Computed values

[DFT (r2SCAN)] a-In–Ga–Zn–O with cation ratio In:Ga:Zn = 2:2:1, O atom (bonded to 1 In and 2 Ga; to 2 In and 2 Ga without the defect; 1.44 Å from the defect) at interstitial H (charge +1; as a hydroxyl; nearest metals Ga at 2.5 Å, Ga at 2.5 Å, In at 2.6 Å, Ga at 2.7 Å and In at 3.1 Å) (remark: not checked against measurements; a learned potential made the glass; without the cell's charged background, about 0.2 eV higher per unit of positive charge; with the core hole its sign may differ): O 1s XPS binding energy shift (initial-state approximation) referenced to the mean of all O sites in the defect-free film = -0.24 eV, O 1s binding energy shift without final-state effects, relative to the same atom in the absence of the defect = 0.14 eV
[DFT (r2SCAN)] a-In–Ga–Zn–O with cation ratio In:Ga:Zn = 3:2:1, O atom (bonded to 3 In; 2.86 Å from the defect) at an O vacancy (charge +2; the missing O was bonded to 3 In and 1 Ga; nearest metals In at 2.1 Å, In at 2.5 Å, In at 2.5 Å, Ga at 2.8 Å and Ga at 3.7 Å) (remark: not checked against measurements; a learned potential made the glass; without the cell's charged background, about 0.2 eV higher per unit of positive charge; with the core hole its sign may differ): O 1s XPS binding energy shift (initial-state approximation) referenced to the mean of all O sites in the defect-free film = -0.22 eV, O 1s binding energy shift without final-state effects, relative to the same atom in the absence of the defect = 0.09 eV
[DFT (r2SCAN)] amorphous In-Ga oxide (In:Ga = 3:1), O atom (bonded to 1 In and 2 Ga; 2.84 Å from the defect) at an O vacancy (charge 0; the missing O was bonded to 2 In and 1 Ga; nearest metals Ga at 1.6 Å, In at 2.0 Å, In at 2.2 Å, Ga at 3.0 Å and In at 3.5 Å) (remark: not checked against measurements; a learned potential made the glass; with the core hole its sign may differ): O 1s XPS binding energy shift (initial-state approximation) referenced to the mean of all O sites in the defect-free film = 0.08 eV, O 1s binding energy shift without final-state effects, relative to the same atom in the absence of the defect = 0.06 eV
[DFT (r2SCAN)] amorphous In-Ga-O with In:Ga = 1:1, O atom (bonded to 2 In and 1 Ga; to 1 In and 2 Ga without the defect; 2.51 Å from the defect) at an O vacancy holding one H (charge +1; as H on metal; the missing O was bonded to 2 In and 2 Ga; nearest metals In at 2.2 Å, Ga at 2.4 Å, Ga at 2.4 Å, In at 2.8 Å and Ga at 3.4 Å) (remark: not checked against measurements; a learned potential made the glass; without the cell's charged background, about 0.2 eV higher per unit of positive charge; with the core hole its sign may differ): O 1s XPS binding energy shift (initial-state approximation) referenced to the mean of all O sites in the defect-free film = 0.21 eV, O 1s binding energy shift without final-state effects, relative to the same atom in the absence of the defect = -0.19 eV
[DFT (r2SCAN)] a-In–Ga–Zn–O with cation ratio In:Ga:Zn = 3:1:2, O atom (bonded to 2 In and 1 Zn; 2.95 Å from the defect) at interstitial H (charge -1; as H on metal; nearest metals Zn at 1.8 Å, In at 1.9 Å, Zn at 2.5 Å, In at 2.7 Å and Ga at 3.3 Å) (remark: not checked against measurements; a learned potential made the glass; usually not the lowest form at this charge; includes a lasting rearrangement of the glass; without the cell's charged background, about 0.2 eV higher per unit of positive charge; with the core hole its sign may differ): O 1s XPS binding energy shift (initial-state approximation) referenced to the mean of all O sites in the defect-free film = -0.24 eV, O 1s binding energy shift without final-state effects, relative to the same atom in the absence of the defect = 0.08 eV
[DFT (r2SCAN)] amorphous In-Zn oxide (In:Zn = 1:1), O atom (bonded to 1 In and 3 Zn; 2.68 Å from the defect) at an O vacancy holding two H (charge 0; as two H on metals; the missing O was bonded to 3 In and 1 Zn; nearest metals Zn at 1.9 Å, In at 2.1 Å, In at 2.2 Å, In at 2.7 Å and Zn at 3.2 Å) (remark: not checked against measurements; a learned potential made the glass; with the core hole its sign may differ): O 1s XPS binding energy shift (initial-state approximation) referenced to the mean of all O sites in the defect-free film = -0.19 eV, O 1s binding energy shift without final-state effects, relative to the same atom in the absence of the defect = 0.02 eV
[DFT (r2SCAN)] amorphous In-Ga-Zn oxide (In:Ga:Zn = 4:1:1), O atom (bonded to 3 In and 1 Ga; 3.65 Å from the defect) at an O vacancy holding one H (charge -1; as H on metal; the missing O was bonded to 4 In; nearest metals Ga at 1.7 Å, In at 1.7 Å, In at 1.8 Å, In at 3.2 Å and Zn at 3.6 Å) (remark: not checked against measurements; a learned potential made the glass; it may ionize in a larger cell; metals trap two of the electrons, and in HSE06 such forms are almost never as stable as charge +1; without the cell's charged background, about 0.2 eV higher per unit of positive charge; with the core hole its sign may differ): O 1s XPS binding energy shift (initial-state approximation) referenced to the mean of all O sites in the defect-free film = -0.19 eV, O 1s binding energy shift without final-state effects, relative to the same atom in the absence of the defect = -0.19 eV
[DFT (r2SCAN)] amorphous InGaZnO4, O atom (bonded to 3 In and 1 Ga; 3.60 Å from the defect) at interstitial H (charge -1; as a hydroxyl; nearest metals Ga at 2.4 Å, Zn at 2.7 Å, In at 2.7 Å, Ga at 2.9 Å and Ga at 3.0 Å) (remark: not checked against measurements; a learned potential made the glass; metals trap two of the electrons, and in HSE06 such forms are almost never as stable as charge +1; includes a lasting rearrangement of the glass; without the cell's charged background, about 0.2 eV higher per unit of positive charge; with the core hole its sign may differ): O 1s XPS binding energy shift (initial-state approximation) referenced to the mean of all O sites in the defect-free film = 0.12 eV, O 1s binding energy shift without final-state effects, relative to the same atom in the absence of the defect = -0.07 eV
[DFT (r2SCAN)] a-In–Ga–Zn–O with cation ratio In:Ga:Zn = 2:1:1, O atom (bonded to 2 In and 1 Ga; to 2 In and 2 Ga without the defect; 3.87 Å from the defect) at interstitial H (charge +1; as a hydroxyl; nearest metals Zn at 2.4 Å, Ga at 2.5 Å, In at 2.6 Å, In at 2.7 Å and In at 2.7 Å) (remark: not checked against measurements; a learned potential made the glass; without the cell's charged background, about 0.2 eV higher per unit of positive charge; with the core hole its sign may differ): O 1s XPS binding energy shift (initial-state approximation) referenced to the mean of all O sites in the defect-free film = -0.17 eV, O 1s binding energy shift without final-state effects, relative to the same atom in the absence of the defect = -0.06 eV
[DFT (r2SCAN)] a-In–Ga–Zn–O with cation ratio In:Ga:Zn = 5:1:3, O atom (bonded to 3 In; 2.94 Å from the defect) at an O vacancy holding one H (charge +1; as H on metal; the missing O was bonded to 2 In and 2 Zn; nearest metals Zn at 1.7 Å, In at 2.5 Å, In at 2.7 Å, Zn at 2.8 Å and Ga at 3.1 Å) (remark: not checked against measurements; a learned potential made the glass; includes a lasting rearrangement of the glass; without the cell's charged background, about 0.2 eV higher per unit of positive charge; with the core hole its sign may differ): O 1s XPS binding energy shift (initial-state approximation) referenced to the mean of all O sites in the defect-free film = -0.30 eV, O 1s binding energy shift without final-state effects, relative to the same atom in the absence of the defect = 0.12 eV
[DFT (r2SCAN)] a-In–Ga–Zn–O with cation ratio In:Ga:Zn = 1:3:6, O atom (bonded to 1 In, 1 Ga and 1 Zn; 2.08 Å from the defect) at an O vacancy (charge +2; the missing O was bonded to 1 In, 1 Ga and 1 Zn; nearest metals Ga at 2.3 Å, Zn at 2.4 Å, In at 2.5 Å, Ga at 2.7 Å and Zn at 3.2 Å) (remark: not checked against measurements; a learned potential made the glass; without the cell's charged background, about 0.2 eV higher per unit of positive charge; with the core hole its sign may differ): O 1s XPS binding energy shift (initial-state approximation) referenced to the mean of all O sites in the defect-free film = 0.15 eV, O 1s binding energy shift without final-state effects, relative to the same atom in the absence of the defect = 0.66 eV
[DFT (r2SCAN)] amorphous In2O3, O atom (bonded to 3 In; 2.93 Å from the defect) at an O vacancy holding one H (charge +1; as H on metal; the missing O was bonded to 3 In; nearest metals In at 2.2 Å, In at 2.2 Å, In at 2.3 Å, In at 3.8 Å and In at 3.8 Å) (remark: not checked against measurements; a learned potential made the glass; without the cell's charged background, about 0.2 eV higher per unit of positive charge; with the core hole its sign may differ): O 1s XPS binding energy shift (initial-state approximation) referenced to the mean of all O sites in the defect-free film = 0.11 eV, O 1s binding energy shift without final-state effects, relative to the same atom in the absence of the defect = 0.13 eV